Simulation summary

r2SCAN+rVV10 run on Sr adatom on suspended graphene with a double vacancy in which 4 of the edge carbons are substituted by O (remark: not checked against measurements; the highest hop lies on one face, not in the crossing) finished: out-of-plane migration barrier through the layer from the landing site = 1.50 eV
RPBE on rev-vdW-DF2 geometries run on one Bi atom on a free-standing pristine NbS2 monolayer with the trigonal prismatic 1H structure (remark: not checked against measurements) finished: out-of-plane migration barrier through the layer from the landing site = 5.14 eV
RPBE on r2SCAN+rVV10 geometries run on lone Sr atom on a substrate-free h-BN monolayer having a divacancy (remark: not checked against measurements; leaving the opening costs more) finished: out-of-plane migration barrier through the layer from the landing site = 3.74 eV
rev-vdW-DF2 on r2SCAN+rVV10 geometries run on one W atom on free-standing monolayer 1H-WS2 with a vacancy of one W and all its six S neighbours (remark: not checked against measurements; the empty opening is metastable; assumes that the spin changes freely; leaving the opening costs more) finished: out-of-plane migration barrier through the layer from the landing site = 0.43 eV
HSE06+rVV10 on r2SCAN+rVV10 geometries run on Cr adatom on suspended graphene with a double vacancy in which 4 of the edge carbons are substituted by O (remark: not checked against measurements; may not be converged; assumes that the spin changes freely; leaving the opening costs more) finished: out-of-plane migration barrier through the layer from the landing site = 0.13 eV, penetration barrier through the sheet from the most stable site = 0.72 eV
rev-vdW-DF2 on r2SCAN+rVV10 geometries run on single Y atom on suspended single-layer 1T-PtS2 with one V_S in the top face (remark: not checked against measurements; a trap on the path costs more to leave; from below, a trap on the path costs more to leave) finished: crossing barrier from the upper face to the lower face, with the landed adatom as initial state = 1.47 eV, penetration barrier from below, relative to the landing site = 0.94 eV
HSE06+rVV10 on r2SCAN+rVV10 geometries run on one Na atom on defect-free freestanding single-layer 1T-ZrS2 (remark: not checked against measurements; may not be converged) finished: out-of-plane migration barrier through the layer from the landing site = 4.84 eV
r2SCAN+rVV10 run on single Mo atom on suspended graphene with a hexavacancy (one C6 ring missing) whose 6 rim atoms are each saturated with one H (remark: not checked against measurements; assumes that the spin changes freely) finished: out-of-plane migration barrier through the layer from the landing site = 2.98 eV
r2SCAN+rVV10 run on one V atom on free-standing graphene with a six-atom hole (one ring) whose 6 rim atoms are replaced by O (remark: not checked against measurements; the atom falls into the opening, which then holds it; leaving the opening costs more) finished: out-of-plane migration barrier through the layer from the landing site = 0.00 eV
r2SCAN+rVV10 run on one Cu atom on free-standing monolayer 1H-MoS2 with two neighbouring S vacancies in the upper face (remark: not checked against measurements) finished: crossing barrier from the upper face to the lower face, with the landed adatom as initial state = 3.72 eV, penetration barrier from below, relative to the landing site = 2.85 eV
rev-vdW-DF2 on r2SCAN+rVV10 geometries run on one Ni atom on free-standing graphene with a single C vacancy under 2% biaxial tensile strain (remark: not checked against measurements; leaving the opening costs more) finished: out-of-plane migration barrier through the layer from the landing site = 1.53 eV
r2SCAN+rVV10 run on one Sn atom on free-standing monolayer h-BN with a single N vacancy (remark: not checked against measurements) finished: crossing barrier from the upper face to the lower face, with the landed adatom as initial state = 5.36 eV, penetration barrier from below, relative to the landing site = 5.36 eV
RPBE on r2SCAN+rVV10 geometries run on one Zr atom on free-standing monolayer 1H-MoS2 with Nb in place of one Mo (remark: not checked against measurements; assumes that the spin changes freely) finished: out-of-plane migration barrier through the layer from the landing site = 3.64 eV
r2SCAN+rVV10 run on one Na atom on free-standing pristine monolayer 1H-MoS2, at 4% biaxial tension (remark: not checked against measurements) finished: out-of-plane migration barrier through the layer from the landing site = 5.62 eV
rev-vdW-DF2 on r2SCAN+rVV10 geometries run on one Sc atom on free-standing graphene with a four-atom hole (one C and its three neighbours) whose 6 rim atoms each carry one H (remark: not checked against measurements; leaving the opening costs more) finished: out-of-plane migration barrier through the layer from the landing site = 0.20 eV
HSE06+rVV10 on r2SCAN+rVV10 geometries run on one Ni atom on free-standing monolayer 1H-MoS2 with two neighbouring S vacancies in the upper face (remark: not checked against measurements; the top is a crossing of two electronic states; assumes that the spin changes freely) finished: crossing barrier from the upper face to the lower face, with the landed adatom as initial state = 3.14 eV, penetration barrier from below, relative to the landing site = 2.04 eV
r2SCAN+rVV10 run on single Ag atom on freestanding 1H-MoS2 monolayer with one S vacancy in the top S layer (remark: not checked against measurements) finished: crossing barrier from the upper face to the lower face, with the landed adatom as initial state = 6.21 eV, penetration barrier from below, relative to the landing site = 4.80 eV
rev-vdW-DF2 on r2SCAN+rVV10 geometries run on Na adatom on free-standing 1L 1H-WS2 with a WS6 nanopore (one W and all six S bonded to it absent) (remark: not checked against measurements; may not be converged; the empty opening is metastable; assumes that the spin changes freely; leaving the opening costs more) finished: out-of-plane migration barrier through the layer from the landing site = 0.37 eV, penetration barrier through the sheet from the most stable site = 0.33 eV
RPBE on r2SCAN+rVV10 geometries run on single Co atom on a freestanding 1L graphene sheet with no defects (remark: not checked against measurements; assumes that the spin changes freely) finished: out-of-plane migration barrier through the layer from the landing site = 6.94 eV
r2SCAN+rVV10 run on one Na atom on free-standing monolayer 1T-TiS2 with one S vacancy in the upper face (remark: not checked against measurements) finished: crossing barrier from the upper face to the lower face, with the landed adatom as initial state = 3.99 eV, penetration barrier from below, relative to the landing site = 3.96 eV
HSE06+rVV10 on r2SCAN+rVV10 geometries run on one Ru atom on free-standing monolayer h-BN with a single B vacancy, at 6% biaxial tension (remark: not checked against measurements; leaving the opening costs more) finished: out-of-plane migration barrier through the layer from the landing site = 0.70 eV
rev-vdW-DF2 on r2SCAN+rVV10 geometries run on one Mn atom on free-standing monolayer h-BN with a six-atom hole (one ring) whose 6 rim atoms each carry one H (remark: not checked against measurements) finished: out-of-plane migration barrier through the layer from the landing site = 1.23 eV
RPBE on r2SCAN+rVV10 geometries run on one Hf atom on free-standing graphene with a four-atom hole (one C and its three neighbours) (remark: not checked against measurements; leaving the opening costs more) finished: out-of-plane migration barrier through the layer from the landing site = 0.22 eV
RPBE on r2SCAN+rVV10 geometries run on one Pd atom on free-standing pristine monolayer h-BN, at 4% biaxial tension (remark: not checked against measurements) finished: out-of-plane migration barrier through the layer from the landing site = 6.28 eV
HSE06+rVV10 on r2SCAN+rVV10 geometries run on single Y atom on free-standing graphene with a four-atom hole made by removing one C and the three atoms bonded to it, whose 6 rim atoms each carry one H (remark: not checked against measurements; leaving the opening costs more) finished: out-of-plane migration barrier through the layer from the landing site = 0.41 eV
RPBE on r2SCAN+rVV10 geometries run on one Cr atom on free-standing monolayer 1H-WS2 with a vacancy of one W and three of its S neighbours (cut from the upper face) (remark: not checked against measurements; leaving the opening costs more) finished: crossing barrier from the upper face to the lower face, with the landed adatom as initial state = 0.23 eV, penetration barrier from below, relative to the landing site = 0.04 eV
HSE06+rVV10 on r2SCAN+rVV10 geometries run on single Ir atom on unsupported pristine monolayer hexagonal BN at 6% equibiaxial tensile strain (remark: not checked against measurements) finished: out-of-plane migration barrier through the layer from the landing site = 2.16 eV
HSE06+rVV10 on r2SCAN+rVV10 geometries run on single In atom on suspended single-layer 1T-PtSe2 with one V_Se in the top face (remark: not checked against measurements; may not be converged; the highest hop lies on one face, not in the crossing) finished: crossing barrier from the upper face to the lower face, with the landed adatom as initial state = 1.64 eV, penetration barrier from below, relative to the landing site = 1.00 eV, penetration barrier through the sheet from the most stable site = 1.82 eV
HSE06+rVV10 on r2SCAN+rVV10 geometries run on single Cu atom on suspended graphene with a hexavacancy (one C6 ring missing) whose 6 rim atoms are each saturated with one F (remark: not checked against measurements; a trap on the path costs more to leave) finished: out-of-plane migration barrier through the layer from the landing site = 1.15 eV
RPBE on r2SCAN+rVV10 geometries run on single Pb atom on suspended graphene with a hexavacancy (one C6 ring missing) whose 6 rim atoms are each saturated with one H (remark: not checked against measurements) finished: out-of-plane migration barrier through the layer from the landing site = 1.97 eV
RPBE on r2SCAN+rVV10 geometries run on single Na atom on S-deficient freestanding monolayer GaS, one S atom removed from the top surface (remark: not checked against measurements) finished: crossing barrier from the upper face to the lower face, with the landed adatom as initial state = 3.02 eV, penetration barrier from below, relative to the landing site = 3.19 eV
rev-vdW-DF2 on r2SCAN+rVV10 geometries run on one Ru atom on free-standing pristine monolayer 1T-HfSe2 (remark: not checked against measurements; assumes that the spin changes freely) finished: out-of-plane migration barrier through the layer from the landing site = 1.31 eV